Calculated properties

Formula	Symmetry	System	Functional	Remark	Substitution energy [eV]
trigonal Ca3Al3Si2NbO14	P321	Hg_{Al}, 1 out of 6	DFT (LDA)	doubtful: it includes the strain energy of another functional's geometry	9.35